Calculated properties

V3CrO8 (Cmmm), under biaxial strain of +1.5% in the (001) plane; optB86b-vdW (remark: doubtful: it includes the strain energy of another functional's geometry); elastic strain energy 1.919 meV/atom
HfSnSeS3, nanosheet, uniaxial Δa/a_0 = +1%, with a the shortest lattice vector; DFT-PBEsol; elastic strain energy 0.809 meV/atom; σ_2D (uniaxial, tensile positive) 0.646 N/m
Cu2InGaO4 (P-3m1), +3.38% shear strain between [1-100] and [0001]; DFT-PBEsol; elastic strain energy 0.986 meV/atom; shear component of the stress tensor 0.760 GPa
Co4GeSi3 (R3), +2% biaxial strain in the (0001) plane; PET-OMAD-S (machine-learned potential); elastic strain energy 9.958 meV/atom; half-trace of the in-plane stress tensor (compression negative) 7.159 GPa